Simulation summary

## LaAu$_{4}$Ag [No. 216]
OFR2 results
formation energy per atom: -0.49 eV atom⁻¹

## HgBi$_{2}$ [No. 164]
hybrid DFT (HSE06) results
remark: doubtful: it relaxed to a cell whose proportions differ from the given one's by over 8%
density of states N(E) averaged over approximately E$_{F}$ ± 0.2 eV: 0.195 states/eV per atom
mean carrier speed at the Fermi energy: 7.243 10⁵ m/s

## V$_{4}$MoSi$_{3}$C$_{8}$ [No. 156]
PET-OMat-S (machine-learned potential) results
lowest zone-center optical phonon frequency (negative if imaginary): 47.50 cm-1

## CuAgSn$_{6}$ [No. 148]
PET-OMat-S (machine-learned potential) results
bulk modulus B: 42 GPa

## niobium diselenide [No. 12]
rev-vdW-DF2 results
density of states N(E) averaged over approximately E$_{F}$ ± 0.4 eV: 0.545 states/eV per atom

## Hf4BP3 [Pm-3m], at 1.5 GPa
HSE12s results
density of states N(E) averaged over approximately E$_{F}$ ± 0.2 eV: 0.233 states/eV per atom

## SnTa$_{2}$S$_{2}$Se$_{4}$ [No. 156]
optB88-vdW results
remark: doubtful: it includes the strain energy of another functional's geometry
formation energy per atom: -0.64 eV atom⁻¹

## NaFeBi$_{2}$O$_{6}$ [No. 146]
PET-OMat-S (machine-learned potential) results
bulk modulus B: 98 GPa